Compound; Space group; System; Functional; Remark; Highest optical phonon frequency at Γ [cm^-1]; experiment
WPt; P4/mmm; -4.5% uniaxial strain along [110]; EAM (force field); without LO-TO splitting; 152; -
SbBN2; P3m1; -; SevenNet-l3i5 (machine-learned potential); without LO-TO splitting; 1033; -
InScBN3; Cm; -; PET-OMAD-S+D3(BJ) (machine-learned potential); without LO-TO splitting; 914; -
antifluorite Li2Te; Fm-3m; -; r²SCAN; without LO-TO splitting; 302; -
CdGeNSb; P3m1; -; GGA-PBE; without LO-TO splitting; 615; -
Ga3PSb2; Imm2; -2.4% biaxial strain in the (010) plane; MACE-MPA-0 (machine-learned potential); without LO-TO splitting; 348; -
ZrPtSi; Pnma; -; GGA-PBE; without LO-TO splitting; 371; -
NaAs; P4/mmm; -; PET-MAD-S 1.6 (machine-learned potential); without LO-TO splitting; 219; -
FeCoNi; I4mm; -; EAM (force field); without LO-TO splitting; 273; -
CoAuTl3; P3m1; -; MACE-MPA-0 (machine-learned potential); without LO-TO splitting; 118; -
B2 AuZn; Pm-3m; -; LDA; without LO-TO splitting; 149; -
AlBNAs; P-6m2; -; PET-OMat-S+D3(BJ) (machine-learned potential); without LO-TO splitting; 940; -
Sn4Pb9Si3; P3m1; -; PET-MAD-S 1.6 (machine-learned potential); without LO-TO splitting; 407; -
AuAg2Bi; P-6m2; -; GGA-PBEsol; without LO-TO splitting; 155; -
platinum(IV) sulfide (PtS2); -; sheet; MS2; without LO-TO splitting; 339; -
titanium orthosilicate (TiSiO4); Cmmm; +2% biaxial strain in the (001) plane; MACE-MPA-0+D3(BJ) (machine-learned potential); without LO-TO splitting; 818; -
ordered ZnS0.375Se0.375Te0.25; P3m1; -; PET-OMat-S (machine-learned potential); without LO-TO splitting; 311; -
MnNiS2; R-3m; -; MACE-MPA-0 (machine-learned potential); without LO-TO splitting; 243; -
ordered Ge0.75Si0.25; R3m; -; LDA; without LO-TO splitting; 401; -
ordered Mg0.5Hg0.5Se0.5Te0.5; R3m; -1.5% uniaxial strain along [1-100]; MACE-MPA-0 (machine-learned potential); without LO-TO splitting; 225; -
HfSiC2; P63mc; -; GGA-PBE; without LO-TO splitting; 799; -
Sr2NbAgO6; Fm-3m; -; MACE-MPA-0 (machine-learned potential); without LO-TO splitting; 746; -
Al3GaSb2As2; Fmm2; -; GGA-PBEsol; without LO-TO splitting; 344; -
scacchite (manganese dichloride); -; -; LDA; "not the ground state; without LO-TO splitting"; 264; highest zone-centre phonon = 234.5 cm⁻¹ (298 K, A1g mode, Raman)